We ran DFT (PBEsol) on the (110) surface plane of VMoFe₂ in No. 123 (3.9-Å-thick slab) (remark: doubtful) and found that its DOS within ~0.2 eV of EF is 1.134 states/eV per atom, its spin polarisation in the vicinity of the Fermi level is -22.08 % and its largest single-site spin moment (m_max) is 1.174 μ_B.